Simulation summary

Q: What does MN12-SX give for Li6S2Se (space group I4/mmm, No. 139) (-0.75% isotropic strain within the (001) plane)?
A: The calculated bandgap energy is 3.94 eV.

Q: What does DFT (r2SCAN) give for WNbSi (space group Pmmn)?
A: The calculated bandgap energy is 0.00 eV.

Task: estimate the HISS result for Se2Te (space group Fdd2, No. 43).
Answer: calculated bandgap energy 0.66 eV

Q: What does hybrid DFT (HSE06) give for L10 MnPd (space group P4/mmm, No. 123) (+3% uniaxial deformation along [001], cell otherwise fixed)?
A: The calculated bandgap energy is 0.00 eV.